Simulation summary

formula, space group, case, functional, remark, result
InGa4NAs4, Cm, "neutral In on the Ga site (In_Ga) (site 1 of 4), 30-atom simulation cell, with respect to the elemental phases", LDA, doubtful: it includes the strain energy of another functional's geometry, formation energy 0.46 eV
Pt2S3, R-3m, -, r2SCAN+D3(BJ)+SOC, -, electronic DOS in a window of about ±0.4 eV centered on the Fermi energy 0.222 states/eV per atom
Ti4Mo, I4/m, "(100) surface, 7.2 Å film", HSE06, -, WF 3.74 eV
KHfO3, C2/m, -, PBEsol, -, Voigt–Reuss–Hill shear modulus 46.97 GPa; polycrystalline Young's modulus (Hill) 123.3 GPa; ν (Hill average) 0.313; longitudinal sound velocity vl (polycrystalline) 5.240 km s⁻¹; transverse wave speed cT in a polycrystalline solid 2.735 km s⁻¹; Debye temperature derived from elastic moduli 377.6 K
ordered Sn0.4375Ge0.4375Si0.125, P3m1, "In on the Ge site (In_Ge) (site 3 of 7), site fraction 1/21", PBEsol, -, calculated HOMO-LUMO energy gap ΔEHL 0.000 eV
NbO2I, Pnma, -, SevenNet-0+D3(BJ) (machine-learned potential), -, E_f -2.05 eV atom⁻¹
Ag2MoBr6, R-3, "2D sheet, 1-layer-thick film", r2SCAN, -, WF 6.32 eV
ordered Ba0.5Sr0.5Co2O3, C2/m, -, LDA, -, electronic DOS in a window of about ±0.4 eV centered on the Fermi energy 0.933 states/eV per atom; near-EF spin polarization -65.43 %; largest local magnetic moment (spin contribution) 1.446 μ_B
CsVSSe2 (010), P-1, 13.1 Å thick, r2SCAN, -, largest local magnetic moment (spin contribution) 1.443 μ_B
Co2ZnAl3 (101), P4/mmm, 10.9 Å thick, PBEsol, -, electronic DOS in a window of about ±0.2 eV centered on the Fermi energy 0.577 states/eV per atom; near-EF spin polarization -0.34 %; largest local magnetic moment (spin contribution) 0.514 μ_B
In4PAsSb2, P3m1, "(11-20) surface, 6.6 Å film", HSE06, -, calculated bandgap 1.38 eV
Sc2SbSe, Pnma, "Mo substituting for Sb, 1 in 8", HSE06, -, electronic DOS in a window of about ±0.4 eV centered on the Fermi energy 0.350 states/eV per atom
Pt2SnBi (100), Pmmn, 8.4 Å thick, r2SCAN, -, surface formation energy 0.91 J/m²
FeZn2Al6, P31m, -, r2SCAN+SOC, -, electronic DOS in a window of about ±0.4 eV centered on the Fermi energy 0.379 states/eV per atom
Ti2CoCu, Fm-3m, "Zn on the Cu site (Zn_Cu), site fraction 1/8", PBEsol, -, electronic DOS in a window of about ±0.4 eV centered on the Fermi energy 1.179 states/eV per atom
AgZn2Ga, R3m, "(11-20) surface, 8.7 Å film", TM, doubtful, electronic DOS in a window of about ±0.2 eV centered on the Fermi energy 0.318 states/eV per atom
IrNi, R-3m, "(10-10) surface, 5.3 Å film", HSE06, doubtful, WF 4.65 eV
CoAgAl2, P-3m1, -, PBEsol, -, cell volume per atom 14.0 Å³/atom
BaAlSiF, P4/nmm, "(101) surface, 11.5 Å film", SCAN+rVV10, doubtful: it includes the strain energy of another functional's geometry, surface formation energy 0.79 J/m²
ordered GaP0.625As0.375, P3m1, "Ge on the Ga site (Ge_Ga) (site 2 of 8), site fraction 1/24", LDA, doubtful: it includes the strain energy of another functional's geometry, energy of substitution 1.44 eV
YScCu (101), P4/nmm, 11.1 Å thick, HSE06, -, electronic DOS in a window of about ±0.2 eV centered on the Fermi energy 0.782 states/eV per atom
Rb8Na4BiAs3, Imm2, -, MACE-MPA-0 (machine-learned potential), -, cell volume per atom 39.8 Å³/atom
YHOSe, P21/m, "(010) surface, 17.8 Å film", LDA, -, calculated direct band gap 2.301 eV
ZnN6, C2, "Mo on the Zn site (Mo_Zn), Mo doping level: 12.5%", HSE06, "doubtful: differences from other cells or methods may come from unequal k-meshes, smearings or other settings", largest local magnetic moment (spin contribution) 1.240 μ_B